Calculated properties

formula & system & method & remark & result \\
\hline
silicon (100) surface (2×1) whose dimers each carry one hydrogen atom and one OH group, with all the groups on the same side of the row & reacted butanal (inserted into a surface Si-Si bond), coverage 0.85 per nm² & r²SCAN on r²SCAN+rVV10 geometries & other products may be lower & ΔE_vac (adsorbate-covered minus adsorbate-free surface) -0.19 eV \\
cyclic adsorbate cyclo[CCCH2CH2CCHCH2CH] on a Rh(211) slab & - & rev-vdW-DF2 & this method missed its lab check & formation energy relative to CH4(g) and H2(g) 7.16 eV \\